First-principles data

crystal, space group, case, functional, remark, result
Cl2SZn2, P-3m1, -, rVV10, -, atomic volume 19.8 Å³/atom
ordered KLaS0.5Se1.5, P3m1, -, GGA-PBEsol, -, G_VRH 20.26 GPa; Young's modulus (Voigt–Reuss–Hill average) 51.06 GPa; C11 70.73 GPa; C12 24.54 GPa; C13 19.75 GPa
Se5SnZn4, Imm2, -, GGA-PBEsol, -, theoretical smallest direct gap 1.041 eV
Sr2Ag6Al3Ga, P-6m2, -, MACE-MPA-0 (machine-learned potential), -, "G_VRH 24.43 GPa; Young's modulus (Voigt–Reuss–Hill average) 63.63 GPa; maximum phonon frequency at Γ (simulation cell) 259.1 cm-1; formation energy referenced to the P6/mmm phases of SrAg3Ga2 and SrAg3Al2 -1.043 meV atom⁻¹; ν_VRH 0.302; speed of sound (longitudinal, polycrystalline) 3.708 km s⁻¹"
ordered In0.5Ga0.5As0.75P0.25, R3m, -, PET-OMat-S (machine-learned potential), -, atomic volume 26.4 Å³/atom
Sn2OFBr, Cmme, +1.8% shear strain between [010] and [001], DSH, -, theoretical smallest direct gap 3.091 eV
AlO3Pb, P-31m, -, GGA-PBEsol, -, bulk modulus K 80 GPa
Ga2PtRh3, P2/m, -, MACE-MPA-0 (machine-learned potential), -, lowest optical-branch frequency at the BZ center (negative for an imaginary mode) 45.20 cm-1
LaCuGa6, P4/mmm, -, GGA-PBEsol, without LO-TO splitting, ω_max(Γ) 266 cm-1
Ca2IrNi, R3m, -, LDA, doubtful: it includes the strain energy of another functional's geometry, formation energy per atom -0.24 eV per atom
AuAlSe2, P42/m, -, r²SCAN, -, formation energy per atom -0.65 eV per atom
C2Hf3S2Sc, P3m1, -, SevenNet-0 (machine-learned potential), -, "C44 81.63 GPa; ν_VRH 0.283; speed of sound (longitudinal, polycrystalline) 5.381 km s⁻¹; polycrystalline transverse sound velocity 2.962 km s⁻¹; Debye temperature (elastic) 399.0 K"
Cd2Mg4Se5Te, P1, -, r²SCAN, -, one-third of the trace of the high-frequency dielectric tensor 4.997; direction-averaged n(0) 2.235
CdMgS3Zn, P6_3mc, -, LDA, -, atomic volume 21.5 Å³/atom
HfNbSnTi, P4mm, -, MACE-MPA-0 (machine-learned potential), without LO-TO splitting, ω_max(Γ) 222 cm-1
BrH2I3Tl2, Fmm2, -0.5% isotropic strain within the (001) plane, r²SCAN, without LO-TO splitting, ω_max(Γ) 1245 cm-1